Computed values

Formula	Symmetry	experimental value	Theory	Net moment [μB/atom]
Fe4Ni	Fmmm	Fe0.8Ni0.2 (alloy): saturation moment per atom = 2.22 μB	GGA-PBEsol	1.91